DFT results

When Ge$_2$O$_8$TiZr in I$\bar{4}$ is calculated with PBEsol, the average high-frequency dielectric constant is 5.781, the direction-averaged n(0) is 2.404 and the Δn (n$_e$ − n$_o$) is -0.094.

When the (010) surface of W3MoSi8 in Cmmm (3.9 Å film) is calculated with PET-MAD-S 1.6 (machine-learned potential), the γ$_{surf}$ is 2.07 J/m².

When yttrium niobate (YNbO$_4$) in P2$_1$ is calculated with PBEsol, the m$_e$* is 1.54 mₑ.

We ran PBE on PZT 50/50 (Pb$_2$ZrTiO$_6$) in Imm2 and found that its a-axis lattice constant is 5.806 angstrom, its b is 8.098 angstrom and its c is 5.917 angstrom.

We ran PBEsol on AgCu$_2$Se$_4$Ta in P$\bar{4}$2m and found that its formation energy per atom is -0.45 eV atom⁻¹.

When Ba₄O₁₂SbScTa₂ in P4/mmm is calculated with PBEsol (remark: doubtful: the cell and its end members may not have kept one structure), the formation energy referenced to the P4/mmm phases of Ba$_2$ScTaO$_6$ and Ba$_2$SbTaO$_6$ is 11.50 meV per atom.

We ran r2SCAN on Cu$_2$GaO$_4$Sc in P$\bar{3}$m1 and found that its formation energy per atom is -2.02 eV atom⁻¹.

We ran LDA on Si substituting for Bi in Bi2Ti4O11 in C2/m (1 in 4) and found that its total spin moment m$_s$ of the cell is 1 μB and its maximum site-projected spin moment is 0.707 μB.

We ran HSE06 on the (11$\bar{2}$0) facet of alpha-sodium cobalt oxide (7.2 Å film) and found that its electron affinity is 2.45 eV.

When the (10$\bar{1}$1) facet of CuPt in R$\bar{3}$m (6.9 Å film) is calculated with LDA, the average nearest-neighbour interatomic distance is 2.480 angstrom, the distance between the top and bottom atomic planes of the slab is 6.009 angstrom and the shortest interatomic contact is 2.401 angstrom.

When N$_\text{C}$ in niobium subcarbide (Nb$_2$C) in P$\bar{3}$m1 (25% N) is calculated with PBEsol, the a-axis lattice constant is 3.109 angstrom, the c is 4.911 angstrom, the average distance from the impurity site to the 6 nearest atoms is 2.170 angstrom and the ΔV/V (per-atom volumes) is -0.653 %.

When neutral V$_\text{Ge}$ in GeO$_4$Sn in Cmmm (24-atom cell, from the pure elements) is calculated with MACE-MPA-0 (machine-learned potential), the E$_f$ is 10.97 eV.

When Cu substituting for Pt (11-fold site) in NbPt2Al3 in Pmc21 (1 in 8) is calculated with PBE, the substitution energy E$_{sub}$ is 1.27 eV.

When the (100) facet of marcasite-type ruthenium ditelluride in Pnnm (8.0 Å film) is calculated with PBEsol, the E$_{vac}$ − E$_F$ is 4.66 eV.

When MgZn5O6 in P3m1 is calculated with WC, the calculated max. energy gap near E$_F$ is 0.913 eV and the calculated E$_{gap}$ (HOMO-LUMO) is 0.913 eV.

When NiPdSi$_2$ in Pmn2$_1$ is calculated with PBEsol, the lowest zone-centre optic mode frequency (negative when imaginary) is 110.3 cm⁻¹.

When neutral V$_\text{N}$ (next to 1 Al and 5 Sc) in AlN$_4$Sc$_3$ in C2/m (32-atom cell, from the pure elements) is calculated with PBEsol, the E$_f$ is 3.55 eV.

We ran PBEsol on the (001) facet of rocksalt lanthanum monoselenide in Fm$\bar{3}$m (18.3 Å film) and found that its D(E) averaged from about 0.2 eV below to about 0.2 eV above E$_F$ is 0.637 states/eV per atom.

When the (100) facet of GeNi$_2$Y$_2$ in Immm (4.1 Å film) is calculated with r2SCAN, the average nearest-neighbour interatomic distance is 2.481 angstrom, the distance between the top and bottom atomic planes of the slab is 2.585 angstrom and the shortest interatomic contact is 2.267 angstrom.

When B$_\text{C}$ in MAX-phase CGaTi$_2$ (12.5% B) is calculated with PBEsol, the D(E) averaged from about 0.4 eV below to about 0.4 eV above E$_F$ is 0.410 states/eV per atom.

We ran LDA on the (11$\bar{2}$0) facet of potassium yttrium tetrafluoride (KYF$_4$) in R$\bar{3}$m (4.0 Å film) and found that its γ$_{surf}$ is 0.51 J/m².

When HgIn$_4$MgS$_8$ in F$\bar{4}$3m is calculated with PBEsol, the formation energy per atom is -0.69 eV atom⁻¹.

When the (010) facet of tantalum(V) oxide (Ta$_2$O$_5$) in Pmmn (19.7 Å film) is calculated with SevenNet-0 (machine-learned potential), the γ$_{surf}$ is 0.61 J/m².

When AlGaSb$_2$ in P$\bar{4}$m2 is calculated with PET-OMAD-S (machine-learned potential), the modulus of rigidity (Hill average) is 27.84 GPa, the E$_{Hill}$ is 69.94 GPa, the formation energy referenced to the F$\bar{4}$3m phases of GaSb and AlSb is 3.818 meV per atom, the VRH Poisson's ratio is 0.256, the longitudinal wave speed c$_L$ in a polycrystal is 4.164 km/s and the transverse wave speed c$_T$ in a polycrystalline solid is 2.384 km/s.

When the (101) surface of ε-TiH2 in I4/mmm (12.6 Å film) is calculated with LDA, the E$_{vac}$ − E$_F$ is 4.48 eV.

We ran PBEsol on the (0001) facet of hexagonal vanadium disilicide (4.2 Å film) and found that its D(E) averaged from about 0.2 eV below to about 0.2 eV above E$_F$ is 0.796 states/eV per atom.

We ran r2SCAN on the (010) surface of Sn2Sb2SeTe4 in Cm (6.1 Å film) and found that its electron affinity is 3.69 eV.

We ran PET-OMAD-S (machine-learned potential) on Ta substituting for Zr in ZrAl3 in C2/m (1 in 8) and found that its substitution energy E$_{sub}$ is 1.09 eV.

When the (001) facet of Ge$_2$O$_6$Ti in C2 (17.3 Å film) is calculated with MACE-MPA-0 (machine-learned potential), the γ$_{surf}$ is 0.43 J/m².

We ran RPBE on the (110) facet of BrCs$_3$I$_2$ in P4/mmm (6.3 Å film) and found that its ionisation energy is 5.04 eV.

When Sn2SiGeO8 in Immm is calculated with r2SCAN, the volume per atom is 10.3 Å3/atom.

We ran PW91 on the (11$\bar{2}$0) facet of AlCu$_2$InO$_4$ in P$\bar{3}$m1 (7.8 Å film) and found that its electron affinity is 4.27 eV.